When a Cl atom (in ClMoO2; bonded to Mo) of the adsorbed product of the step Ge-H* + MoO2Cl2 → Ge-MoO2Cl* + HCl on Ge(111):H with a single H on every topmost Ge atom (coverage 0.80 per nm²) is calculated with PBEsol ΔSCF on r²SCAN+rVV10 geometries (remark: its lab check passed, but had no case like this; the product may have lower forms; less sure, as electrons probably drifted into a level that the hole pulls down), the Cl 2p3/2 core-level binding energy (CLBE, from the surface's pre-adsorption vacuum level, aligned to one measured peak) is 203.99 eV. We ran rev-vdW-DF2 on MeCp-precovered Rh(111) (1.9 ligands/nm²) with adsorbed HCHO (1.57 nm² cell) and found that its d(C_ads–Rh_surf), shortest is 2.08 Å, its d(O_ads–Rh_surf), shortest is 2.16 Å, its C–H bond distance in the adsorbate is 1.11 Å and its C–O bond distance in the adsorbate is 1.39 Å. We ran ωB97M-V/SMD//B3LYP-D4 on the second transition state in the aqueous cleavage of the Al-N bond of Al(OH)F(H2O)-NHAl(OH)2(H2O) (a cluster model of AlN) by F⁻ (3 further explicit waters, etchant at 1 mol/L, a path on which the metal first binds the new group; at this point: Al-N breaks) and found that its Wiberg bond index of the Al–N bond to the leaving group is 0.12, its IAO-derived charge of the aluminum center is 1.56 e and its leaving N atom charge (IAO) is -1.08 e. We ran RPBE//r²SCAN+rVV10 on the etch step (*Si)2(*SiH)SiH + H(g) → (*Si)2SiH2 + *SiH• (H• breaking the Si-Si dimer bond; biaxially strained by +2%) on Si(100)-2×1 with the dangling bond of every dimer atom saturated by one H (1.23 nm² cell) (remark: not checked against measurements) and found that its reaction energy from separated reactants to product is -1.14 eV. We ran r²SCAN+rVV10 on rev-vdW-DF2 geometries on an ordered monolayer of the amine C6H7N (R-NH2 → RNH2*, R = phenyl) on adsorbate-free α-Al₂O₃(1-102) (4.11 molecules per nm², 2 per cell) (remark: not checked against measurements) and found that its monolayer formation energy per molecule from the uncoated substrate and the vapor (negative values favorable) is -1.98 eV. We ran optB88-vdW//rev-vdW-DF2 on Ru(CH₃CH(CH₂)CH₃)Cl(CO)₃* → RuCl(CO)₃* + CH₃CH(CH₂)CH₃* on the Al/Ru-terminated RuAl(110) surface (remark: this method puts whole depositions too far uphill; a ligand is bound by another atom than usual) and found that its reaction energy at infinite separation of the adsorbed species is -0.19 eV. When one Sn-for-Al substitution 2.9 Å deep in NiAl(100) with Al termination is calculated with RPBE on rescaled rev-vdW-DF2 geometries (remark: the same calculation in rev-vdW-DF2 missed its lab check on pure metals; the clean slab may be magnetic), the energy change on replacing one aluminum atom with tin (source: solid α-tin, sink: solid aluminum) is 1.64 eV. When B penetration into Nb(110) (1.6 B atoms/nm², from its most stable site up to 2.15 Å deep to that 2.15 to 4.3 Å deep) is calculated with r²SCAN+rVV10 on rescaled rev-vdW-DF2 geometries (remark: not checked against measurements), the Ea (overall, without ZPE) is 1.43 eV.